Calculated properties

crystal; symmetry; system; theory; remark; result; measured
ordered PbS0.5Se0.5; No. 25; +1% [010] uniaxial strain; PET-OMAD-S (machine-learned potential); -; volume per atom 27 Å³/atom; -
Ti2TaMoSi4; No. 25; (001) biaxial strain, ε = +0.75%; DFT-PBE; -; volume per atom 15 Å³/atom; -
ScGa2AlO6; Cm; -; MACE-MPA-0 (machine-learned potential); -; min. optical phonon freq. at Γ (imag. as negative) 104.4 1/cm; -
Sc3In2AlN6; No. 156; -; DFT-PBE; -; formation enthalpy -1.0 eV atom⁻¹; -
CrBr2; No. 12; -; r2SCAN+rVV10; not the ground state; maximum local spin moment 3.553 μB; -
WGeSi; No. 107; (100) biaxial strain, ε = +2.25%; LAK; -; DOS within ~0.2 eV of EF 0.135 states/eV per atom; -
LaLuAl2O6; No. 121; -; DFT-PBE; -; calculated E_gap 3.9 eV; -
ordered Cd0.2Zn0.8S; No. 160; +0.75% [0001] uniaxial strain; PET-MAD-S 1.6 (machine-learned potential); -; "E(ε) − E(0) 0.439 meV/atom; uniaxial stress (+ tensile, − compressive) 0.879 GPa"; -
Ga3AlN4; Cm; -; HSE06@PBE; -; calculated E_gap 3.9 eV; Al0.25Ga0.75N (alloy, amorphous): optical gap = 4.1 eV (film, from transmission cutoff near 300 nm, UV-visible transmission)
CoAg; No. 166; P = 12 GPa; EAM (force field); -; volume per atom 13 Å³/atom; -
VMoN2; No. 164; (0001) biaxial strain, ε = -3%; DFT-PBEsol; -; "lattice parameter a 2.696 Å; unit-cell parameter c 5.522 Å; density ρ 8.354 g/cm3; average distance from each atom to its closest neighbor 2.054 Å; d_min(V–first shell) 2.027 Å; largest V–ligand distance in the first coordination shell 2.027 Å"; -
W2MoN3; No. 38; (010) biaxial strain, ε = +1.5%; DFT-PBE; -; calculated E_gap 0.0 eV; -